Calculated properties

## Ni<sub>9</sub>WCr<sub>2</sub> in P-3m1, #164
OFR2 results
remark: doubtful: it includes the strain energy of another functional's geometry
energy of mixing from CrNi3 and WNi3 in the Pm-3m structure: -54.53 meV/atom

## Ni<sub>9</sub>W<sub>2</sub>Cr in P-3m1, #164
DFT (LDA) results
remark: doubtful: it includes the strain energy of another functional's geometry
energy of mixing from CrNi3 and WNi3 in the Pm-3m structure: -40.09 meV/atom